1. Nb4WCN4 (P3m1), neutral O interstitial, 40-atom cell, from the pure elements: GGA-PBEsol formation energy 2.17 eV
2. ordered Hf0.5Zr0.5 (P-6m2), neutral hafnium vacancy, supercell size: 36 atoms, chemical potential limit: Zr-rich: GGA-PBE (remark: doubtful: it includes the strain energy of another functional's geometry) formation energy 2.00 eV
3. Hf2Ta2TiSe10 (P3m1), neutral selenium vacancy (site 9 of 10), pure-element reservoirs, 45-atom supercell: PBE+D3(BJ) formation energy 2.75 eV
4. ordered Ge0.3Si0.7 (P1), neutral interstitial hydrogen atom, supercell size: 30 atoms, chemical potential limit: Ge-rich: LDA (remark: doubtful: it includes the strain energy of another functional's geometry) formation energy 1.16 eV